1. HgBe2F6 [C2/c]: r²SCAN enthalpy of formation -2.84 eV per atom
2. Rb2Hg3Se4 [P-1]: r2SCAN+rVV10 enthalpy of formation -0.70 eV per atom
3. antiperovskite Sc3InN: r²SCAN enthalpy of formation -1.27 eV per atom
4. Tl2V4O10(TeO3) [P1]: r²SCAN enthalpy of formation -2.05 eV per atom
5. Ga2GeSiS2 [P21/m]: HSE06 enthalpy of formation -0.47 eV per atom
6. Li6NI3 [R-3]: HSE06+D3 enthalpy of formation -1.03 eV per atom
7. NaCa3SbTe5 [Cm]: r²SCAN enthalpy of formation -1.34 eV per atom
8. YbPtSn [P-62m]: r²SCAN enthalpy of formation -1.05 eV per atom
9. Ba3Co(CN)3 [R-3c]: r²SCAN enthalpy of formation -0.65 eV per atom
10. Li2AgP [F-43m]: HSE06 enthalpy of formation -0.50 eV per atom
11. MgB2N2 [R-3m]: r²SCAN enthalpy of formation -0.69 eV per atom
12. ZnBe(CN2)2 [Cm]: r²SCAN enthalpy of formation -0.32 eV per atom
13. double perovskite Sr2AlNbO6: r²SCAN enthalpy of formation -3.29 eV per atom
14. Ca2Pd4P3 [I-4m2]: r²SCAN enthalpy of formation -0.98 eV per atom
15. BiS2 [C2/m]: r2SCAN+rVV10 enthalpy of formation -0.37 eV per atom
16. Pb4ZnO5 [I-4]: r²SCAN enthalpy of formation -1.10 eV per atom
17. HCN [Imm2]: r2SCAN+D4 enthalpy of formation 0.32 eV per atom
18. Mg2TiS4 [Cmm2]: HSE06 enthalpy of formation -1.51 eV per atom
19. LiTi3N4 [C2/m]: r²SCAN enthalpy of formation -1.73 eV per atom
20. Yb2ThS4 [I-42d]: r²SCAN enthalpy of formation -2.35 eV per atom
21. VB4 [Immm]: r²SCAN enthalpy of formation -0.32 eV per atom
22. CaLu2Se4 [R-3m]: HSE06+D3 enthalpy of formation -2.10 eV per atom
23. KNa2Au3Sb2 [R-3m]: r²SCAN enthalpy of formation -0.49 eV per atom
24. NaCuO2 [Pnma]: r²SCAN enthalpy of formation -1.14 eV per atom
25. Th3In [Pm-3m]: r²SCAN enthalpy of formation -0.22 eV per atom
26. InGeTe3 [R-3]: rev-vdW-DF2 enthalpy of formation -0.16 eV per atom
27. TlGeBrF2 [P21/m]: r2SCAN+rVV10 enthalpy of formation -1.68 eV per atom
28. Yb2BeSi2O7 [P-421m]: r²SCAN enthalpy of formation -3.16 eV per atom
29. MgAu3 [P63/mmc]: r²SCAN enthalpy of formation -0.40 eV per atom
30. LaIr2Si2N [I4/mmm]: r²SCAN enthalpy of formation -1.26 eV per atom
31. low-temperature monoclinic BiPO4: PBEsol enthalpy of formation -2.01 eV per atom; vs lab value: formation enthalpy = -1173 kJ/mol (monoclinic)
32. LiBeSnF7 [P21/c]: r2SCAN+rVV10 enthalpy of formation -3.03 eV per atom